Relaxed structures from a DFT study of a Si dangling bond (backed by three N) near the interface of Si3N4 on the polar faces of Al0.25Ga0.75N

They can include metastable forms and reference structures, such as a clean host or a free molecule. Learned potentials proposed many of the starting structures, and made any amorphous part.

A reaction's end (Al20Ga55H23N146OSi50), relaxed in HSE06:
295
Lattice="11.4786 0 0 -0.4415 11.4701 0 -0.3003 -0.2072 23.7841" pbc="T T T"
H 7.322 10.279 0.02
N 10.202 1.201 0.471
N 0.048 6.632 0.527
N 9.18 4.407 0.676
N 6.995 1.972 0.8
N 3.838 2.703 0.83
N 0.757 3.52 0.835
N 6.097 5.017 0.773
N 10.568 9.682 0.836
N 4.308 11.061 0.762
N 8.32 7.369 0.926
N 2.115 8.903 0.901
N 1.639 0.415 0.959
N 3.101 5.779 1.018
N 5.274 8.033 0.987
N 7.481 10.413 1.006
Ga 8.746 2.495 1.244
Ga 10.151 7.857 1.339
Al 9.256 10.969 1.323
Ga 6.544 0.262 1.417
Ga 3.369 0.882 1.435
Al 0.408 1.677 1.357
Ga 5.692 3.183 1.403
Ga 10.959 4.871 1.394
Ga 7.84 5.571 1.448
Ga 1.798 7.045 1.391
Al 0.839 10.192 1.443
Ga 2.582 4.069 1.48
Al 4.769 6.261 1.48
Ga 3.91 9.311 1.511
Ga 7.005 8.625 1.564
N 9.231 10.935 3.24
N 0.36 1.753 3.274
N 8.796 2.511 3.252
N 10.968 4.843 3.308
N 10.109 7.837 3.299
N 0.861 10.078 3.347
N 6.531 0.197 3.368
N 3.499 0.947 3.383
N 5.666 3.313 3.361
N 2.576 4.036 3.423
N 7.831 5.542 3.371
N 4.832 6.316 3.399
N 1.735 7.106 3.388
N 3.903 9.318 3.439
N 6.961 8.61 3.471
Ga 1.691 0.446 3.922
Ga 10.101 1.238 3.943
Ga 7.002 2.005 3.927
Al 3.045 5.818 3.922
Ga 10.548 9.644 3.938
Ga 3.909 2.743 3.996
Ga 0.803 3.514 3.972
Ga 9.207 4.282 3.952
Al 6.095 5.046 3.983
Ga -0.03 6.603 3.999
Ga 8.339 7.336 3.986
Al 5.222 8.072 4.021
Al 2.142 8.851 4.005
Ga 7.458 10.431 3.976
Ga 4.35 11.137 4.039
N 1.698 0.459 5.896
N 10.1 1.223 5.896
N 6.992 1.952 5.901
N 3.9 2.743 5.937
N 0.775 3.539 5.926
N 9.256 4.294 5.902
N 6.113 5.034 5.867
N 3.001 5.835 5.853
N -0.03 6.553 5.948
N 8.34 7.353 5.921
N 5.197 8.123 5.901
N 2.166 8.848 5.906
N 10.537 9.647 5.888
N 7.426 10.452 5.927
N 4.373 11.126 5.99
Al 6.551 0.208 6.535
Ga 8.765 2.493 6.513
Ga 5.673 3.251 6.535
Ga 2.572 4.045 6.522
Al 10.985 4.796 6.527
Ga 7.878 5.551 6.501
Ga 4.776 6.313 6.514
Al 1.725 7.088 6.491
Ga 10.117 7.869 6.538
Ga 6.979 8.639 6.506
Al 3.898 9.359 6.524
Ga 0.834 10.143 6.549
Ga 9.213 10.913 6.546
Ga 3.456 0.958 6.567
Ga 0.387 1.733 6.56
N 6.539 0.212 8.438
N 10.993 4.785 8.422
N 7.829 5.548 8.436
N 1.728 7.09 8.382
N 3.924 9.325 8.415
N 3.425 0.996 8.528
N 0.418 1.696 8.53
N 8.759 2.497 8.455
N 5.634 3.278 8.493
N 2.612 4.002 8.484
N 4.828 6.31 8.475
N 10.108 7.907 8.478
N 6.948 8.622 8.45
N 0.847 10.187 8.522
N 9.213 10.911 8.497
Ga 9.2 4.305 9.028
Al 6.108 5.028 9.05
Ga -0.037 6.598 9.024
Ga 8.315 7.355 9.015
Al 5.224 8.085 9.025
Ga 10.089 1.232 9.108
Ga 6.983 1.995 9.091
Al 3.899 2.753 9.102
Ga 0.845 3.511 9.13
Ga 3.023 5.81 9.087
Ga 2.155 8.853 9.106
Ga 7.428 10.404 9.084
Ga 4.312 11.129 9.063
Al 1.719 0.45 9.167
Ga 10.561 9.69 9.189
N 6.127 4.997 10.943
N -0.019 6.638 10.948
N 8.341 7.378 10.923
N 5.211 8.081 10.914
N 3.902 2.762 11.002
N 9.195 4.31 10.952
N 2.964 5.839 11.034
N 7.43 10.408 11.047
N 4.265 11.044 11.004
N 1.688 0.45 11.091
N 10.068 1.293 11.052
N 7.038 1.978 11.062
N 0.819 3.494 11.127
N 2.177 8.803 11.074
N 10.557 9.752 11.208
Ga 10.967 4.862 11.522
Ga 6.465 0.165 11.588
Al 0.353 1.706 11.645
Al 8.786 2.576 11.574
Ga 5.669 3.227 11.625
Ga 7.86 5.617 11.577
Ga 4.782 6.269 11.552
Ga 10.097 7.897 11.597
Ga 6.981 8.592 11.559
Al 3.925 9.261 11.595
Ga 3.477 0.964 11.702
Al 1.668 7.069 11.671
Ga 2.603 4.055 11.776
Ga 9.131 11.024 11.75
Ga 0.941 10.114 11.86
H 0.234 1.506 13.223
H 3.72 1.125 13.287
N 6.092 0.024 13.42
N 8.941 2.945 13.38
N 10.792 5.198 13.449
N 6.972 8.274 13.446
N 8.073 5.766 13.492
N 5.005 6.102 13.45
N 1.384 7.157 13.543
N 9.983 7.812 13.489
N 4.051 8.687 13.548
N 5.567 3.14 13.729
N 2.944 4.279 13.653
N 9.016 0.007 13.804
N 1.569 9.835 13.807
H 6.536 3.395 13.945
H -0.022 4.534 13.872
Si 9.149 4.565 13.924
H 4.258 9.62 13.938
Si 8.388 7.408 13.999
Si 5.482 7.612 14.035
Si -0.224 6.84 14.105
Si 4.543 4.653 14.209
H 0.444 2.65 14.298
Si 2.376 8.349 14.304
Si 5.603 1.355 14.445
H 9.313 10.985 14.356
Si 6.951 11.199 14.482
Si 8.837 1.727 14.562
N 0.549 3.388 15.003
N 7.257 1.393 15.144
Si 2.168 3.907 15.117
Si 0.896 10.611 15.101
N 1.526 0.811 15.375
N 10.672 10.659 15.523
N 9.198 4.317 15.591
N 3.365 2.75 15.702
N 5.683 7.659 15.747
N 8.456 7.858 15.704
N 4.656 0.481 15.764
N 10.095 1.839 15.763
N 6.581 10.185 15.779
N 4.691 4.844 15.94
N -0.399 6.789 15.856
Si 10.61 3.46 16.017
N 2.802 8.052 15.996
Si -0.097 0.815 16.128
Si 3.022 1.189 16.139
H 9.036 5.107 16.198
N 1.933 5.257 16.243
Si 7.03 8.597 16.278
Si 9.796 7.585 16.739
Si 4.367 7.938 16.736
N 1.279 10.029 16.737
Si 4.525 3.356 16.835
Si 5.264 10.875 16.765
H 6.403 2.067 16.908
Si 3.426 5.403 17.044
Si 0.475 5.75 16.99
Si -0.37 10.205 17.14
Si 2.505 9.169 17.428
N 4.237 9.585 17.366
N 11.058 4.217 17.459
N 5.684 2.373 17.568
H 6.797 6.062 17.691
N 2.589 1.368 17.785
N 10.294 8.92 17.777
N -0.145 0.321 17.852
N 9.389 6.436 17.934
N 4.038 6.712 17.938
N 6.842 0.134 18.018
N 7.087 8.784 17.992
N 3.486 4.018 18.053
H 2.021 0.636 18.182
N 0.585 6.746 18.421
H 8.746 2.143 18.508
Si 7.919 6 18.643
Si 7.37 10.377 18.713
Si 2.664 2.745 18.79
Si 10.052 3.897 18.895
Si 5.908 1.297 18.992
N 9.646 2.215 18.972
N 8.346 4.436 19.189
Si 10.553 6.521 19.22
N 2.096 8.851 19.163
Si 10.366 0.694 19.269
N 8.975 10.685 19.341
Si 10.098 9.306 19.473
Si 6.504 8.141 19.55
Si 4.276 6.298 19.653
N 4.975 -0.039 19.791
N 1.284 3.039 19.814
Si 1.581 7.27 19.75
N 10.917 4.986 19.925
N 3.794 2.322 19.988
N 5.418 4.922 20.02
N 2.553 5.876 20.116
N 7.488 6.871 20.093
N 4.893 7.955 20.076
N 6.384 2.497 20.212
N 9.879 7.786 20.156
N 6.643 9.773 20.154
N 2.138 0.331 20.349
Si 7.105 4.058 20.292
N -0.031 9.898 20.42
Si 1.709 10.078 20.394
Si 1.106 4.663 20.455
Si 3.769 0.755 20.642
Si 4.887 3.388 20.608
Si 4.8 9.776 20.617
Si 1.126 1.61 20.901
H -0.39 10.706 20.944
N 10.99 0.941 20.993
Si 8.681 7.384 21.313
H 0.128 8.224 21.317
N 0.666 7.36 21.361
N 3.14 9.891 21.486
Si 7.261 10.106 21.758
N 8.376 0.287 22.015
N 7.36 4.299 22.029
H 3.214 8.095 22.013
N 0.777 4.841 22.176
N 9.537 6.035 22.207
N 8.194 8.754 22.166
N 5.529 10.168 22.228
H 7.574 0.832 22.348
N 4.065 0.941 22.321
N 4.512 3.654 22.27
H 2.912 6.591 22.307
Si 9.817 1.258 22.377
N 1.673 2.307 22.387
N 10.122 3.039 22.381
H 5.545 6.132 22.392
Si -0.181 6.245 22.486
O 3.38 7.364 22.631
Si 8.963 4.402 22.687
Si 5.785 4.744 22.802
Si 4.056 10.832 22.797
Si 3.427 2.415 22.894
Si 0.377 3.356 22.896
H 10.23 9.461 23.598
H 7.957 7.322 23.702
H 1.913 8.64 23.672
H 4.917 7.814 23.75

A reaction's end (Al20Ga55H23N146OSi50), relaxed in HSE06:
295
Lattice="11.4786 0 0 -0.4415 11.4701 0 -0.3003 -0.2072 23.7841" pbc="T T T"
H 7.284 10.287 0.002
N 10.196 1.2 0.456
N 0.042 6.622 0.536
N 9.162 4.412 0.677
N 6.987 1.968 0.802
N 3.822 2.693 0.836
N 0.741 3.517 0.828
N 6.086 5.002 0.786
N 10.562 9.669 0.826
N 4.309 11.059 0.767
N 3.098 5.792 0.937
N 8.314 7.354 0.944
N 2.123 8.889 0.852
N 1.635 0.403 0.958
N 5.234 8.044 0.979
N 7.474 10.403 0.988
Ga 8.74 2.488 1.234
Al 0.403 1.669 1.346
Ga 10.148 7.85 1.345
Al 9.251 10.96 1.305
Ga 6.542 0.255 1.414
Ga 3.363 0.87 1.44
Ga 5.68 3.164 1.413
Ga 10.945 4.866 1.392
Ga 1.789 7.039 1.378
Al 0.833 10.177 1.421
Ga 2.572 4.082 1.454
Ga 7.825 5.554 1.464
Al 4.761 6.261 1.461
Ga 3.894 9.327 1.516
Ga 6.989 8.621 1.554
N 8.79 2.507 3.247
N 9.225 10.929 3.227
N 0.356 1.747 3.266
N 10.96 4.837 3.305
N 10.103 7.83 3.302
N 0.858 10.064 3.33
N 6.527 0.191 3.366
N 3.492 0.942 3.385
N 5.657 3.306 3.364
N 2.572 4.046 3.4
N 7.82 5.534 3.381
N 4.817 6.311 3.383
N 1.734 7.099 3.372
N 3.892 9.315 3.438
N 6.952 8.602 3.461
Ga 1.683 0.435 3.913
Ga 10.096 1.233 3.935
Ga 6.998 1.998 3.926
Al 3.038 5.816 3.932
Ga 10.543 9.64 3.931
Ga 3.897 2.742 3.99
Ga 0.799 3.51 3.961
Ga 9.201 4.274 3.954
Al 6.081 5.041 3.983
Ga -0.033 6.596 3.995
Ga 8.331 7.33 3.986
Al 5.213 8.066 4.015
Al 2.135 8.844 4.003
Ga 7.454 10.425 3.97
Ga 4.346 11.134 4.04
N 1.692 0.45 5.888
N 10.096 1.217 5.889
N 6.987 1.947 5.899
N 3.892 2.739 5.93
N 0.773 3.534 5.916
N 9.252 4.289 5.902
N 6.105 5.03 5.865
N 2.996 5.831 5.854
N -0.032 6.548 5.943
N 8.335 7.349 5.919
N 5.192 8.117 5.895
N 2.161 8.841 5.902
N 10.533 9.642 5.882
N 7.422 10.446 5.922
N 4.369 11.12 5.989
Al 6.548 0.203 6.533
Ga 8.761 2.487 6.511
Ga 5.667 3.245 6.533
Ga 2.566 4.039 6.524
Al 10.982 4.79 6.524
Ga 7.872 5.546 6.499
Ga 4.772 6.309 6.518
Al 1.72 7.083 6.494
Ga 10.113 7.864 6.534
Ga 6.975 8.634 6.505
Al 3.894 9.354 6.522
Ga 0.829 10.137 6.547
Ga 9.21 10.907 6.543
Ga 3.45 0.953 6.564
Ga 0.383 1.727 6.554
N 6.537 0.207 8.436
N 10.992 4.78 8.418
N 7.827 5.543 8.434
N 1.726 7.085 8.382
N 6.946 8.617 8.449
N 3.922 9.319 8.412
N 3.422 0.991 8.524
N 0.416 1.691 8.524
N 8.758 2.492 8.453
N 5.631 3.273 8.49
N 2.611 3.997 8.482
N 4.827 6.305 8.476
N 10.106 7.901 8.475
N 0.846 10.181 8.519
N 9.211 10.905 8.494
Ga 9.199 4.3 9.027
Ga -0.039 6.593 9.025
Ga 8.314 7.349 9.015
Al 5.223 8.08 9.028
Ga 10.088 1.226 9.107
Ga 6.981 1.99 9.091
Al 3.897 2.747 9.102
Ga 0.843 3.505 9.13
Al 6.106 5.023 9.051
Ga 3.022 5.805 9.09
Ga 2.154 8.848 9.108
Ga 7.427 10.399 9.085
Ga 4.31 11.123 9.063
Al 1.717 0.444 9.165
Ga 10.559 9.684 9.19
N 6.128 4.992 10.944
N -0.017 6.632 10.948
N 8.343 7.372 10.923
N 5.212 8.076 10.915
N 10.068 1.287 11.049
N 3.903 2.756 11
N 9.197 4.305 10.95
N 2.966 5.833 11.036
N 7.431 10.403 11.047
N 4.266 11.038 11.003
N 1.686 0.443 11.087
N 7.039 1.973 11.06
N 0.821 3.488 11.125
N 2.178 8.798 11.074
N 10.557 9.746 11.207
Ga 10.969 4.857 11.525
Ga 6.465 0.161 11.589
Al 0.353 1.7 11.644
Al 8.787 2.572 11.575
Ga 5.669 3.22 11.626
Ga 7.862 5.611 11.58
Ga 4.784 6.263 11.556
Ga 10.098 7.891 11.6
Ga 6.984 8.587 11.563
Al 3.927 9.256 11.599
Ga 3.475 0.957 11.703
Al 1.67 7.063 11.673
Ga 2.606 4.049 11.779
Ga 9.132 11.02 11.752
Ga 0.943 10.108 11.863
H 0.234 1.504 13.223
H 3.702 1.113 13.284
N 6.098 0.025 13.422
N 8.945 2.942 13.379
N 6.978 8.269 13.45
N 10.799 5.192 13.451
N 8.079 5.761 13.493
N 5.011 6.097 13.453
N 1.391 7.149 13.544
N 9.99 7.805 13.491
N 4.057 8.681 13.552
N 5.574 3.135 13.729
N 2.952 4.274 13.654
N 9.023 0.001 13.803
N 1.574 9.824 13.809
H 6.545 3.391 13.941
H -0.016 4.528 13.875
Si 9.155 4.56 13.927
H 4.262 9.613 13.943
Si 8.395 7.403 14.003
Si 5.488 7.607 14.04
Si -0.215 6.834 14.11
Si 4.551 4.647 14.213
H 0.452 2.649 14.304
Si 2.382 8.34 14.31
H 9.321 10.98 14.356
Si 5.617 1.354 14.454
Si 6.958 11.195 14.483
Si 8.847 1.724 14.563
N 0.559 3.386 15.01
N 7.269 1.39 15.147
Si 2.178 3.902 15.12
Si 0.904 10.604 15.102
N 1.536 0.805 15.364
N 10.68 10.657 15.522
N 9.207 4.314 15.595
N 3.377 2.744 15.701
N 8.466 7.853 15.708
N 4.667 0.479 15.766
N 10.107 1.838 15.758
N 5.689 7.655 15.751
N 6.588 10.182 15.78
N 4.702 4.838 15.944
N -0.384 6.787 15.862
Si 10.619 3.458 16.025
N 2.808 8.044 16.002
Si -0.086 0.814 16.122
Si 3.03 1.183 16.133
H 9.042 5.105 16.201
N 1.949 5.252 16.244
Si 7.037 8.594 16.279
Si 9.81 7.586 16.742
Si 4.373 7.931 16.744
N 1.287 10.026 16.741
Si 4.536 3.349 16.838
Si 5.271 10.872 16.771
H 6.423 2.07 16.93
Si 0.497 5.748 16.996
Si 3.439 5.396 17.052
Si -0.363 10.207 17.142
Si 2.51 9.163 17.438
N 4.242 9.58 17.366
N 11.068 4.217 17.466
N 5.695 2.373 17.58
H 6.813 6.082 17.736
N -0.136 0.326 17.848
N 2.586 1.357 17.774
N 10.306 8.921 17.779
N 9.411 6.431 17.935
N 4.05 6.703 17.95
N 6.841 0.135 18.022
N 7.095 8.785 17.99
N 3.492 4.007 18.054
H 2.022 0.623 18.173
N 0.624 6.739 18.43
H 8.714 2.161 18.568
Si 7.948 6.024 18.674
Si 7.376 10.379 18.71
Si 2.685 2.724 18.786
Si 10.058 3.902 18.905
Si 5.899 1.294 19.01
N 9.647 2.223 18.963
N 8.36 4.46 19.233
Si 10.589 6.51 19.209
N 2.108 8.846 19.176
Si 10.366 0.699 19.259
N 8.985 10.688 19.327
Si 6.516 8.151 19.549
Si 10.118 9.31 19.481
Si 4.288 6.29 19.674
N 4.991 -0.07 19.805
N 1.33 3.032 19.833
Si 1.612 7.268 19.783
N 3.852 2.264 19.938
N 10.944 4.981 19.93
N 5.416 4.889 20.005
N 2.575 5.868 20.14
N 7.524 6.912 20.115
N 9.941 7.774 20.144
N 4.908 7.949 20.076
N 6.424 2.494 20.234
N 6.657 9.775 20.156
Si 7.078 4.096 20.298
N 2.141 0.316 20.35
N -0.019 9.899 20.435
Si 1.726 10.059 20.418
Si 1.136 4.659 20.463
Si 3.776 0.713 20.646
Si 4.904 3.341 20.603
Si 4.808 9.745 20.639
Si 1.129 1.595 20.899
N 10.986 0.955 20.985
H -0.379 10.702 20.96
Si 8.742 7.446 21.307
N 0.71 7.366 21.408
H 0.165 8.227 21.356
N 3.158 9.871 21.505
Si 7.312 10.166 21.73
N 8.359 0.356 21.969
N 7.269 4.43 22.053
N 8.386 8.906 22.097
H 7.54 0.918 22.215
N 0.777 4.829 22.179
N 9.538 6.063 22.217
N 5.563 10.171 22.236
N 4.038 0.899 22.33
N 4.501 3.538 22.263
Si 9.803 1.288 22.356
N 1.645 2.281 22.399
N 10.076 3.065 22.372
H 6.121 7.333 22.401
O 4.8 6.083 22.491
Si -0.165 6.242 22.493
H 3.857 5.869 22.56
H 6.663 7.804 22.587
Si 8.918 4.448 22.694
Si 5.66 4.697 22.829
Si 4.065 10.802 22.797
Si 3.394 2.357 22.903
Si 0.351 3.352 22.889
H 1.896 8.674 23.617
H 10.185 9.436 23.588
H 7.975 7.228 23.717
H 4.958 7.837 23.744
